Computed values

[LDA] cubic MgHfPtZn [F-43m], neutral N at an interstitial site (N_i), pure-element reservoirs, 32-atom supercell (remark: doubtful: it includes the strain energy of another functional's geometry): formation energy = -1.72 eV